Calculated properties

[DFT-PBEsol] tetragonal ordered NiZnSb0.5As0.5 (#99), -1.5% uniaxial strain along [001] (remark: without LO-TO splitting): highest phonon wavenumber at q = 0 (without LO–TO splitting) = 243 cm-1
[DFT-PBE] tetragonal ordered In0.5Ga0.5Se (#123) (remark: without LO-TO splitting): highest phonon wavenumber at q = 0 (without LO–TO splitting) = 141 cm-1